Y2O2CN2 (Immm) was studied in r²SCAN, where its volume equals 17 Å3/atom.

Within r²SCAN, Mo3InF12 (R-3m) is found to have a volume of 21 Å3/atom.

Within r2SCAN+rVV10, Bi3Pd3Y (P6_3mc) is found to have a volume of 23 Å3/atom.

NiSr3O4 (Pmmm) was studied in r²SCAN, where its volume equals 15 Å3/atom.

Within r2SCAN+rVV10, Bi2TaTi (Cmce) is found to have a volume of 25 Å3/atom.

Rh3CoO6 (R-3m) was studied in r2SCAN+U, where its volume equals 11 Å3/atom.

Within r²SCAN, Pd4Ni2Sc (P2_1/m) is found to have a volume of 14 Å3/atom.

Nb3N (Cmcm) was studied in r²SCAN, where its volume equals 15 Å3/atom.